First-principles data

r²SCAN+rVV10 gives Fm-3m Pt(110) on F-43m ZnS(110) (remark: this method failed a lab check: work of separation) a work of interfacial separation of 1.92 J m⁻². r²SCAN+rVV10 predicts that the NdGa2(0001) (P6/mmm)/CdSe(10-10) (P6_3mc) interface (remark: this method failed a lab check: work of separation) has a work of interfacial separation of 1.93 J m⁻². r²SCAN+rVV10 gives the Ni(100) (Fm-3m)/TaNi2(001) (I4/mmm) interface a work of interfacial separation of 4.37 J m⁻², a closest atomic contact across the interface of 2.20 angstrom and a contact potential V_c of -0.207 eV. r²SCAN+rVV10 gives the TiN(100) (Fm-3m)/SrAu2O4(101) (I4_1/a) interface (remark: this method failed a lab check: work of separation) a work of interfacial separation of 2.85 J m⁻². r²SCAN+rVV10 predicts that the Pt(111) (Fm-3m)/DyH2(111) (Fm-3m) interface, coincidence cell 2 has a work of interfacial separation of 3.85 J m⁻², a closest atomic contact across the interface of 1.66 angstrom and a contact potential V_c of 2.88 eV. r²SCAN+rVV10 gives P63/mmc SrAgP(10-14) on P3121 Te(10-10) a work of interfacial separation of 0.912 J m⁻², a closest atomic contact across the interface of 2.53 angstrom and an interface dipole Δ of -1.57 eV. r²SCAN+rVV10 predicts that the TiB2(0001) (P6/mmm)/GaP(110) (F-43m) interface (remark: this method failed a lab check: work of separation) has a work of interfacial separation of 3.57 J m⁻². r²SCAN+rVV10 predicts that the Li(100) (Im-3m)/Tl(10-11) (P6_3/mmc) interface, coincidence cell 4 has a work of interfacial separation of 1.18 J m⁻², a closest atomic contact across the interface of 2.70 angstrom and a contact potential V_c of -0.567 eV.